DFT results

Within r²SCAN, the point defect P(In)^× (next to 1 As and 3 P) in orthorhombic AsIn3P2 (space group Imm2, No. 44) (30 atoms/cell) is found to have a computed widest DOS gap near the Fermi level EF of 0.427 eV and a computed electronic gap between occupied and empty levels of 0.427 eV.
Within PBEsol, the point defect Al(V) in hexagonal NV (space group P63/mmc, No. 194) (1 out of 18) (remark: doubtful: it includes the strain energy of another functional's geometry) is found to have an energy of substitution of 1.29 eV.
Within HSEsol, the (11-20) trigonal ordered Al0.5In0.5CuO2 surface (space group P-3m1, No. 164) (7.8 Å thick layer) is found to have a VBM depth below vacuum of 5.34 eV.
Within PBE, the (100) orthorhombic CSi2 surface (space group Imm2, No. 44) (4.8 Å thick layer) is found to have a γ_surf of 1.78 J/m^2.
A two-dimensional (2D) nanosheet of BiSSc3Se2Te3 was studied in PBE+SOC (remark: doubtful: it includes the strain energy of another functional's geometry), where its mixing enthalpy ΔH_mix with respect to BiSc3Se2Te4 and BiSc3Se2S4 in the same 2D structure equals -18.79 meV atom⁻¹.
The point defect In(Sb)^× in trigonal As2In3Sb (space group P3m1, No. 156) (24-site supercell, all Δμ = 0 relative to the elemental phases) was studied in PBE+D3 (remark: doubtful: it includes the strain energy of another functional's geometry), where its E_form equals 0.92 eV.
Within PBE, the (10-10) wurtzite AlSb surface (space group P63mc, No. 186) (3.8 Å thick layer) is found to have a CBM depth below vacuum of 3.41 eV. When AlSb (zincblende, F-43m) is measured, the electron affinity is 3.64 eV (300 K).
orthorhombic Si2TaTi (space group Pmmm, No. 47) was studied in LDA, where its mean density of states in a window of roughly ±0.4 eV centred on EF equals 0.542 states/eV per atom.